Simulation summary

crystal; symmetry; system; method; remark; result
monoclinic hafnium dioxide; P21/c; substitutional Zr impurity at the Hf site complexed with the Li interstitial; HSE06; some electrons of Zr_Hf–Li_i(0) may be the host's own; total magnetic moment in charge state 0 1 Bohr magnetons
Tl3BSe3; P21/m; Be on B's site; r²SCAN+rVV10 with HSE06 band edges; -; "acceptor ionization energy (0/−1) 0.01 eV; (0/−1) defect level below the bottom of the conduction band 1.22 eV"
calcium chlorite; Ccce; -; r²SCAN+rVV10; -; "vertical distance between the top and bottom atoms of a layer 4.22 angstrom; center-to-center distance between adjacent layers in the bulk 6.06 angstrom; shortest interlayer contact 3.38 angstrom"
Y4Si2O7S3; I41/amd; substitutional N impurity at the S site, on the 16f position with (x, y, z) = (0.35, 0, 0); r²SCAN with HSE06 band edges; -; "acceptor ionization energy (0/−1) 0.84 eV; (0/−1) defect level below the bottom of the conduction band 2.70 eV"
ZnTi(BO3)2; P21/c; substitutional Pr impurity at the Zn site; r²SCAN with HSE06 band edges; further charges may be stable; "number of unpaired spins in the +1 charge state (4f electrons not counted) 0.00; number of unpaired spins in the 0 charge state (4f electrons not counted) 1"
bulk 2H-molybdenum(IV) sulfide; -; K_i diffusion, charge state +1; r2SCAN; r2SCAN's barrier changed by -0.35 eV from the smaller supercell to the larger, so it may not be converged in the cell's size; 2D migration barrier in the (0 0 1) plane 1.37 eV
BaHg(110); Pm-3m; BaHg termination above BaHg; r2SCAN; -; WF 2.49 eV
LaPS4; I41/acd; substitutional F impurity at the S site, 32g site at (0.1, 0.11, 0.0); HSE06; -; "(+1/−1) defect level above the top of the valence band 1.94 eV; (+1/−1) defect level below the bottom of the conduction band 1.59 eV"
3C-carborundum; -; B_i diffusion, charge state +1; HSE06; The lowest form's or the saddle's largest moves, in the smaller cell and then in HSE06, add up to over 0.8 Å, so HSE06's value is less sure; migration barrier for 3D percolation 1.12 eV
C6H8CdN10O4; C2/c; (11-1) surface, ending in H (out of NH) over H (out of CH), N (out of ON), Cd, O (out of ON), C (out of CH), CO, N (out of NH) and NH2, from the bulk band edges; HSE06; -; E_vac − E_VBM 7.20 eV
strontianite (SrCO3); Pnma; interstitial Li, in the growth that favours it most; r²SCAN with HSE06 band edges; further charges may be stable; E_form at the VBM (q = +1) -2.81 eV
RbDyO2; R-3m; substitutional Cl impurity at the O site; HSE06; 4f levels left out; "(+1/0) defect level above the top of the valence band 5.04 eV; donor ionization energy (+1/0) 0.04 eV"
Mg(ClO4)2·2H2O(001); C2/m; O termination above Cl, from the bulk band edges; r²SCAN+rVV10; -; E_vac − E_VBM 9.35 eV
Ir3Si; I4/mcm; dilute Ga solute; r2SCAN; "it replaces Si; with a chemical potential of -1.7 eV for the replaced atom"; solution energy relative to the elemental solute -0.60 eV
K3AlP2; P-1; interstitial K, optimal growth conditions for forming the defect; r²SCAN+rVV10 with HSE06 band edges; -; E_form at the VBM (q = +1) -0.27 eV
NiPtF2(01-111); R-3m; F termination above Ni and, on the other side, Pt termination above F; r²SCAN+rVV10; -; "mean surface energy γ 0.30 J m-2; mean tensile surface stress averaged over in-plane directions -1.0 N/m"